{"formula": "AlB₂N₃", "sg": "P6₃mc", "case": "biaxial ε_∥ = -0.5%, (0001) plane", "xc": "r²SCAN", "calculated E_g [eV]": 4.42}
{"formula": "Sn2TeSe6", "sg": "C2/m", "xc": "r2SCAN+rVV10", "hole conductivity effective mass (directional harmonic mean) [m₀]": 0.522}
{"formula": "CdZn4S3Se2", "sg": "R3m", "xc": "PET-OMAD-S (machine-learned potential)", "softest optical mode frequency at q = 0 (negative if unstable) [1/cm]": 31.97, "average κ_L at 300 K [W/m·K]": 5.481, "phonon thermal conductivity κ_ph in the plane normal to c at 300 K [W/m·K]": 6.345, "c-axis lattice thermal conductivity at 300 K [W/m·K]": 3.751, "κ_l,avg (300 K, no isotope scattering) [W/m·K]": 5.665}
{"formula": "Pd₄Te₃Se₅", "sg": "P3m1", "xc": "PET-OMAD-S (machine-learned potential)", "transverse elastic wave velocity in the polycrystal [km s⁻¹]": 1.664, "Debye temperature Θ_D from the average sound velocity [K]": 202.6}
{"formula": "In₃AlSb₂As₂", "sg": "R3m", "case": "biaxial ε_∥ = +1.2%, (0001) plane", "xc": "r²SCAN", "lattice parameter along the a axis [Å]": 4.454, "unit cell dimension c [Å]": 43.01, "density ρ [g cm⁻³]": 5.157, "mean nearest-neighbour distance [Å]": 2.657, "shortest bond length from Sb to its first coordination sphere [Å]": 2.779, "first-shell Sb bond distance (max.) [Å]": 2.829}
{"formula": "IrGa₂", "sg": "Immm", "case": "using the IrAl₂ cell parameters", "xc": "GGA-PBEsol", "electronic DOS in a window of about ±0.2 eV centered on the Fermi energy [states/eV per atom]": 0.215, "Fermi-surface average of v_F [10⁵ m/s]": 7.275, "orientationally averaged unscreened plasma frequency [eV]": 4.956, "bulk resistivity × MFP, directional mean [10⁻¹⁶ Ω m²]": 16.58}
{"formula": "Sn₂Ge₂S₃Se", "sg": "Cm", "case": "biaxial ε_∥ = +2%, (001) plane", "xc": "GGA-PBEsol", "volume [A^3/atom]": 23.0}
{"formula": "Sn8GeSi", "sg": "I-4", "xc": "GGA-PBEsol", "remark": "without LO-TO splitting", "highest Γ-point phonon frequency [1/cm]": 318}
{"formula": "In₅N₂As₂Sb", "sg": "R3m", "xc": "PET-OMAD-S (machine-learned potential)", "remark": "without LO-TO splitting", "highest Γ-point phonon frequency [1/cm]": 492}
{"formula": "Ti₂VNi", "sg": "P4/mmm", "xc": "GGA-PBEsol", "remark": "without LO-TO splitting", "highest Γ-point phonon frequency [1/cm]": 288}
{"formula": "ZnSc2SeS3", "sg": "Cm", "xc": "GGA-PBEsol", "bulk modulus B_0 [GPa]": 28}
{"formula": "BeCu₂GeS₄", "sg": "I-42m", "xc": "GGA-PBEsol", "density ρ [g cm⁻³]": 4.152, "mean nearest-neighbour distance [Å]": 2.175, "lattice parameter along the a axis [Å]": 5.053, "unit cell dimension c [Å]": 10.56, "Ge-site bond length averaged over the 4 nearest neighbours [Å]": 2.266}